bilayer of GaSe-type GaInS2 (S-In-Ga-S from the bottom) on SnSe2 in AbC CbbC stacking, stacking sequence read from the bottom up, capital letters denote anions, lattice-matched by strain by LDA (remark: not checked against measurements) => energy relative to AbC AccA stacking 65.06 meV per unit cell, d_int (distance between the layers' facing atomic planes) 3.615 angstrom, electrostatic potential step Δφ across the slab (vacuum above minus below) 330.5 mV
antiparallel bilayer of GaSe-type AlS on HfS2 in AbC BaaB stacking, stacking sequence read from the bottom up, capital letters denote anions, lattice-matched by strain by HSE06-D3(BJ) on r2SCAN+rVV10 geometries (remark: not checked against measurements; sensitive to the layer spacing, which this method didn't relax) => energy relative to AbC AccA stacking 14.26 meV per unit cell
bilayer of GaSe-type Ga2SSe (S-Ga-Ga-Se from the bottom) on HfS2 midway between AbC AccA and AbC BaaB stacking, stacking sequence read from the bottom up, capital letters denote anions, lattice-matched by strain by rev-vdW-DF2 (remark: not checked against measurements; sensitive to the choice of valence shells) => energy relative to AbC AccA stacking 17.81 meV per unit cell, d_int (distance between the layers' facing atomic planes) 3.162 angstrom